Within HSE06, Cs3CoBr5 (space group I4/mcm, no. 140) is found to have a calculated smallest valence-to-conduction band separation at the same k-point of 4.14 eV.
Within HSE06, MoRe2Se4 (space group P1, no. 1) is found to have a calculated smallest valence-to-conduction band separation at the same k-point of 1.85 eV.
Within HSE06, Ag2Zn(CO3)2 (space group R-3) is found to have a calculated smallest valence-to-conduction band separation at the same k-point of 3.53 eV, a bandgap calculated with spin–orbit coupling (SOC) of 3.08 eV, a density of 5.33 g/cm^3 and an energy above the lowest-energy combination of other phases of 39 meV per atom.
Within HSE06, Lu8PdGe3O20 (space group P1, no. 1) is found to have a calculated smallest valence-to-conduction band separation at the same k-point of 2.26 eV.